DFT results

[rSCAN] Cd2Hg3ZnTe6 (P3m1), P3m1-ordered, unlike-pair fraction 10% (remark: doubtful: it includes the strain energy of another functional's geometry): E − E(P3m1 order, 20% unlike pairs) = 0.391 meV per atom
[Stillinger-Weber (force field)] CdHgZn2S4 (P3m1), P3m1-ordered, unlike-pair fraction 40%: E − E(P3m1 order, 20% unlike pairs) = 0.040 meV per atom
[DFT (PBE)] Hg4S2SeTe (P3m1), P3m1-ordered, unlike-pair fraction 30%: E − E(P3m1 order, 20% unlike pairs) = -0.156 meV per atom
[PW91] Cd4HgS5 (P63mc) (remark: doubtful: it includes the strain energy of another functional's geometry): E − E(P3m1 order, 20% unlike pairs) = 0.328 meV per atom
[DFT (PBEsol)] Zn4S2SeTe (P3m1), P3m1 order with 40% unlike pairs (remark: doubtful: it includes the strain energy of another functional's geometry): E − E(P3m1 order, 20% unlike pairs) = 0.872 meV per atom
[r2SCAN meta-GGA] MgCdZn2S4 (P3m1), P3m1-ordered, unlike-pair fraction 30%: E − E(P3m1 order, 20% unlike pairs) = 2.489 meV per atom
[r2SCAN meta-GGA] SnSSe (P3m1), P3m1-ordered, unlike-pair fraction 10% (remark: doubtful: it includes the strain energy of another functional's geometry): E − E(P3m1 order, 20% unlike pairs) = 0.062 meV per atom
[MACE-MPA-0 (machine-learned potential)] MgCdZn2O4 (P3m1), P3m1-ordered, unlike-pair fraction 10%: E − E(P3m1 order, 20% unlike pairs) = -6.400 meV per atom